Calculated properties

Task: estimate the r2SCAN+rVV10 result for HgZnSe2 [I-42d].
Answer: formation enthalpy -0.5 eV per atom

Q: What does r2SCAN+rVV10 give for CsAgTe [P4/nmm]?
A: The D_calc is 5.88 g cm⁻³, the formation energy ΔE_cp relative to the most competing phases is 35 meV atom⁻¹ and the cohesive energy E_c is 2.89 eV per atom.

Q: What does r2SCAN meta-GGA give for LiSn₂As₂ [R3̄m]?
A: The logarithmic moment ω_log of the Eliashberg spectral function at the r2SCAN level is 6.8 meV, the intrinsic London penetration depth calculated with r²SCAN is 80 nm, the intrinsic coherence length ξ_0 from r²SCAN is 155 nm, the r2SCAN superconducting gap anisotropy on the Fermi surface is 30 % and the twice the first moment of the Eliashberg function α²F(ω) in r2SCAN is 96 meV².

Task: estimate the r2SCAN meta-GGA result for LiDyO₂ [P2₁/c] (remark: 4f levels left out).
Answer: computed lowest direct bandgap 4.65 eV

Q: What does r2SCAN meta-GGA give for TlLaO₂ [R3̄m] (remark: without LO-TO splitting)?
A: The top zone-centre optical mode is 415 cm-1.

Q: What does r2SCAN+rVV10 give for RhSbS [P2₁3]?
A: The conduction-band density of states effective mass is 6.77 mₑ, the lightest principal electron mass is 2.27 mₑ, the maximum directional electron effective mass is 2.27 mₑ, the energy separation to the next conduction band at the CBM is 0.22 eV, the m*_DOS,h is 2.39 mₑ and the smallest principal effective mass of holes is 0.46 mₑ.

Task: estimate the HSE06+D3 result for Ag₂HgTeI₂ [Cmc2₁].
Answer: computed lowest direct bandgap 2.42 eV, D_calc 6.82 g cm⁻³ and formation energy ΔE_cp relative to the most competing phases 24 meV atom⁻¹

Q: What does r2SCAN+rVV10 give for K₂In₂Al₃F₁₃ [P2/m]?
A: The net magnetic moment μ is 0.0 μB/atom.

Q: What does r2SCAN meta-GGA give for Cs2CaSnS4 [I-42m]?
A: The D_calc is 3.60 g cm⁻³, the formation energy ΔE_cp relative to the most competing phases is 99 meV atom⁻¹ and the cohesive energy E_c is 3.69 eV per atom.

Task: estimate the r2SCAN+rVV10 result for Ce2O3(CO3) [Cmcm] (no spin).
Answer: D_calc 6.30 g cm⁻³ and cohesive energy E_c 6.58 eV per atom

Task: estimate the r2SCAN+rVV10 result for tellurium(II) iodide [C2/m].
Answer: computed Kane energy at the minimum direct band gap 0.00 eV

Task: estimate the r2SCAN+rVV10 result for TlLa₂CuSe₄ [Cmcm] (temperature: 300).
Answer: largest eigenvalue of κ_lat (r2SCAN, phonon BTE, T = 300 K) 0.69 W/m-K, κ_lat along the lowest-conductivity axis (T = 300 K, BTE, r²SCAN) 0.37 W/m-K, lattice thermal conductivity anisotropy ratio κ_max/κ_min at 300 K (BTE, r2SCAN) 1.88, mean κ_lat at 300 K with no phonon–isotope scattering (r2SCAN phonon BTE) 0.59 W/m-K, average frequency-normalised phonon broadening at 300 K from r2SCAN including dispersion interactions 7.9 % and proportion of κ_lat due to interband phonon tunnelling at 300 K (r2SCAN with vdW interactions) 27 %